{"formula": "MnPbRhTi", "sg": "F-43m, #216", "xc": "optB88-vdW", "density of states within about 0.2 eV of the Fermi level [states/eV per atom]": 0.405, "mean Fermi velocity [10⁵ m/s]": 1.485, "shear modulus (Hill average) [GPa]": 66.01, "Young's modulus (Hill average) [GPa]": 175.3, "elastic constant C11 [GPa]": 246.3, "elastic constant C12 [GPa]": 131.0}
{"formula": "BaCaS4Si", "sg": "P21/m, #11", "xc": "PET-MAD-S 1.6 (machine-learned potential)", "highest zone-centre vibration of the computed cell [cm⁻¹]": 553.0}
{"formula": "Al3CuGaInS8", "sg": "R3m, #160", "xc": "PBEsol", "remark": "without LO-TO splitting", "highest zone-center phonon [cm-1]": 426}
{"formula": "CdMgS5Zn3", "sg": "R3m, #160", "case": "(0001)-plane biaxial strain: +1%", "xc": "PBEsol", "volume [Å³/atom]": 21.2}
{"formula": "Al2B4Hf3", "sg": "R32, #155", "xc": "r²SCAN+SOC", "density of states within about 0.2 eV of the Fermi level [states/eV per atom]": 0.114}
{"formula": "MoMn2Al", "sg": "Fm-3m", "case": "-1.5% biaxial strain in the (001) plane", "xc": "LDA (VWN)", "magnetic moment [μB/atom]": 0.00}
{"formula": "H4KRb2Tl", "sg": "Cmmm, #65", "xc": "PET-OMAD-S (machine-learned potential)", "remark": "without LO-TO splitting", "highest zone-center phonon [cm-1]": 803}
{"formula": "Lu2NS", "sg": "R3m, #160", "xc": "HSE06", "formation energy [eV/atom]": -1.88}
{"formula": "Ge2O3", "sg": "R-3, #148", "xc": "r²SCAN+rVV10", "density [g/cm³]": 4.856, "mean distance to the nearest neighbour [Å]": 1.901, "lattice constant a [Å]": 4.837, "lattice constant c [Å]": 19.57, "mean distance from Ge to its 3 nearest neighbours [Å]": 1.926}
{"formula": "K3NbO4", "sg": "I4/mmm, #139", "xc": "HSE06", "calculated smallest direct gap [eV]": 1.902}
{"formula": "Y2Sc2Si2N", "sg": "I4/mmm", "xc": "r2SCAN", "resistivity from phonons at 300 K (in the basal plane) [μΩ cm]": 94.61, "resistivity from phonons at 300 K (along c) [μΩ cm]": 148.7, "electron-phonon coupling constant λ": 0.577, "electrons' mean free path at 300 K [nm]": 2.125}
{"formula": "HfSnPt2Se8", "sg": "P2/m", "xc": "MACE-MPA-0+D3(BJ) (machine-learned potential)", "remark": "without LO-TO splitting", "highest zone-center phonon [cm-1]": 227}
{"formula": "SSn2", "sg": "P63/mmc, #194", "xc": "PBEsol", "lowest optical phonon at the zone centre (negative if imaginary) [cm⁻¹]": 30.92}
{"formula": "CuAg3", "sg": "Pm-3m", "xc": "PET-OMAD-S (machine-learned potential)", "formation energy [eV/atom]": 0.07}
{"formula": "GaV", "sg": "Cmcm, #63", "case": "fixed TaGa cell", "xc": "PBEsol+SOC", "density of states within about 0.2 eV of the Fermi level [states/eV per atom]": 0.544}
{"formula": "CaN4SrTi2", "sg": "P4mm, #99", "xc": "PBEsol", "hole mass (harmonic mean over directions) [m_e]": 0.349, "shear modulus (Hill average) [GPa]": 38.00, "Young's modulus (Hill average) [GPa]": 104.3, "elastic constant C11 [GPa]": 182.6, "elastic constant C12 [GPa]": 175.1}
{"formula": "In7PAs6", "sg": "R3m", "case": "+2% uniaxial strain along [11-20], other dimensions held", "xc": "r2SCAN", "lowest optical phonon at the zone centre (negative if imaginary) [cm⁻¹]": 26.09}
{"formula": "GeMn2Se4", "sg": "Cmmm, #65", "xc": "MACE-MPA-0 (machine-learned potential)", "remark": "not the ground state", "formation energy [eV/atom]": -0.36}
{"formula": "Cu2Ga2SSeTe2", "sg": "C2, #5", "xc": "PBEsol", "lowest optical phonon at the zone centre (negative if imaginary) [cm⁻¹]": 57.45}
{"formula": "AlNbZr", "sg": "P63/mmc, #194", "xc": "HSE06", "density of states within about 0.2 eV of the Fermi level [states/eV per atom]": 0.320, "shear modulus (Hill average) [GPa]": 75.25, "Young's modulus (Hill average) [GPa]": 191.2, "elastic constant C11 [GPa]": 249.0, "elastic constant C12 [GPa]": 111.5, "elastic constant C13 [GPa]": 55.12}
{"formula": "Al3PtRu2", "sg": "Cmmm, #65", "case": "under 1.5 GPa pressure", "xc": "PBEsol", "lowest optical phonon at the zone centre (negative if imaginary) [cm⁻¹]": 113.0}
{"formula": "Au3Bi2CsK2", "sg": "R-3m, #166", "xc": "PBEsol", "elastic Debye temperature [K]": 123.0}
{"formula": "Hf2N6NbV3", "sg": "P-6m2, #187", "xc": "PET-OMAD-S (machine-learned potential)", "lowest optical phonon at the zone centre (negative if imaginary) [cm⁻¹]": 66.84}
{"formula": "ScGaAl2N4", "sg": "P3m1", "case": "-1.5% uniaxial strain along [0001]", "xc": "r2SCAN", "energy relative to the unstrained cell [meV/atom]": 2.214, "uniaxial stress, positive in tension [GPa]": -3.806}